| Formula | Space group | System | Theory | Remark | Result |
|---|---|---|---|---|---|
| Sc4TiO8 | C2/m | (010) plane strained biaxially by +1.5% | MACE-MPA-0 (machine-learned potential) | - | strain energy E_s 4.091 meV/atom; average in-plane stress (σ_xx + σ_yy)/2 (tensile > 0) 3.406 GPa |
| Pb4SnS3Se2 | Imm2 | -3% biaxial strain in the (100) plane, other dimensions held | PBEsol | - | strain energy E_s 21.47 meV/atom; average in-plane stress (σ_xx + σ_yy)/2 (tensile > 0) -4.653 GPa |
| Ir2RhAl3 | Cmmm | (001) plane strained biaxially by -1% | HSE06 | - | strain energy E_s 3.790 meV/atom; average in-plane stress (σ_xx + σ_yy)/2 (tensile > 0) -4.588 GPa |
| ZnAlAsS | R3m | +3% biaxial strain in the (10-10) plane, other dimensions held | r2SCAN | - | strain energy E_s 20.34 meV/atom; average in-plane stress (σ_xx + σ_yy)/2 (tensile > 0) 4.787 GPa |
| Cs2H2FCl3 | Fmm2 | +2.4% uniaxial deformation along [100], cell otherwise fixed | LDA | - | strain energy E_s 1.147 meV/atom; uniaxial stress (tension positive) 0.603 GPa |
| scheelite-type ScVO4 | I41/a | +2% biaxial strain in the (110) plane, other dimensions held | PBEsol | - | strain energy E_s 8.630 meV/atom; average in-plane stress (σ_xx + σ_yy)/2 (tensile > 0) 6.388 GPa |
| Sn3PbSi2 | Imm2 | (100) plane strained biaxially by +1.2% | PET-OMat-S (machine-learned potential) | - | strain energy E_s 2.131 meV/atom; average in-plane stress (σ_xx + σ_yy)/2 (tensile > 0) 0.883 GPa |
| ScCa2BiO6 | R3 | [0001]–[11-20] shear strain: +2.25% | PET-OMat-S (machine-learned potential) | - | strain energy E_s 1.405 meV/atom; τ_shear 1.458 GPa |
| GaAl2N3 | Imm2 | (001) plane strained biaxially by -2% | r2SCAN | - | strain energy E_s 8.408 meV/atom; average in-plane stress (σ_xx + σ_yy)/2 (tensile > 0) -6.308 GPa |
| LaLu3O6 | Pmn2_1 | (100) plane strained biaxially by -1% | SevenNet-0 (machine-learned potential) | - | strain energy E_s 2.002 meV/atom; average in-plane stress (σ_xx + σ_yy)/2 (tensile > 0) -2.494 GPa |
| 3R-molybdenum diselenide | - | under uniaxial strain of -3% in the [11-20] direction | rVV10 | - | strain energy E_s 9.607 meV/atom; uniaxial stress (tension positive) -4.980 GPa |
| MoSiGe | P3212 | +0.75% biaxial strain in the (0001) plane | PET-MAD-S 1.6 (machine-learned potential) | - | strain energy E_s 1.568 meV/atom; average in-plane stress (σ_xx + σ_yy)/2 (tensile > 0) 2.323 GPa |
| YInGe2O7 | C2 | (001) plane strained biaxially by +1% | PET-OMAD-S (machine-learned potential) | - | strain energy E_s 1.386 meV/atom; average in-plane stress (σ_xx + σ_yy)/2 (tensile > 0) 1.666 GPa |
| B2 rhodium aluminide | - | +2% uniaxial deformation along [110], cell otherwise fixed | PET-OMat-S (machine-learned potential) | - | strain energy E_s 5.136 meV/atom; uniaxial stress (tension positive) 5.979 GPa |
| Hg3SeTe2 | I-4m2 | under uniaxial strain of -1.5% in the [100] direction | PBEsol | - | strain energy E_s 0.872 meV/atom; uniaxial stress (tension positive) -0.593 GPa |
| Ti4RuPd | P4/mmm | -2% biaxial strain in the (001) plane | PET-MAD-S 1.6 (machine-learned potential) | - | strain energy E_s 5.396 meV/atom; average in-plane stress (σ_xx + σ_yy)/2 (tensile > 0) -2.534 GPa |
| trigonal Se | P3121 | -0.75% biaxial strain in the (10-10) plane | r2SCAN+D3(BJ) | - | strain energy E_s 0.445 meV/atom; average in-plane stress (σ_xx + σ_yy)/2 (tensile > 0) -0.350 GPa |
| Al4AsSb3 | P-4m2 | -2% uniaxial strain along [100] | r2SCAN | - | strain energy E_s 3.303 meV/atom; uniaxial stress (tension positive) -1.923 GPa |
| Li4NCl | R-3m | (0001) plane strained biaxially by +1% | rev-vdW-DF2 | - | strain energy E_s 0.823 meV/atom; average in-plane stress (σ_xx + σ_yy)/2 (tensile > 0) 1.005 GPa |
| Si5C3 | R3m | under uniaxial strain of +2% in the [0001] direction | PBEsol | doubtful | strain energy E_s 2.988 meV/atom |
| BaHBrCl | Pm | -1% biaxial strain in the (001) plane | WC | - | strain energy E_s 0.744 meV/atom; average in-plane stress (σ_xx + σ_yy)/2 (tensile > 0) -0.411 GPa |
| AlBN2 | Pmc2_1 | (001) plane strained biaxially by -0.5% | PBEsol | - | strain energy E_s 0.758 meV/atom; average in-plane stress (σ_xx + σ_yy)/2 (tensile > 0) -2.924 GPa |
| CaAl2C2 | P-3m1 | -3.6% biaxial strain in (0001), no Poisson relaxation | MACE-MPA-0 (machine-learned potential) | - | strain energy E_s 41.44 meV/atom; average in-plane stress (σ_xx + σ_yy)/2 (tensile > 0) -15.51 GPa |
| Al3NAs2 | I-4m2 | +4.5% biaxial strain in (001), no Poisson relaxation | PBEsol | - | strain energy E_s 47.41 meV/atom; average in-plane stress (σ_xx + σ_yy)/2 (tensile > 0) 8.712 GPa |